Simulation summary

[LDA] ordered ZnSe0.5Te0.5 (space group R3m), iodine substituting for selenium, 1 out of 7: theoretical largest energy gap near the Fermi level = 0.431 eV, theoretical HOMO-LUMO gap = 0.000 eV [measured: undoped ZnSe0.5Te0.5 (alloy, F-43m): band gap 2.12 eV]